[r²SCAN+rVV10//rev-vdW-DF2] the reaction CHNH* → CNH* + H* on Si-terminated tetragonal MoSi2(112) (remark: the same calculation in rev-vdW-DF2 missed its lab check): activation barrier from the adsorbed reactant = 1.19 eV
[PBEsol on r²SCAN geometries] an extra Mo atom in amorphous Ga2O3, Fermi level at mid-gap (remark: not checked against measurements; a learned potential made the glass; a higher charge may be more stable): most stable charge state = 4 e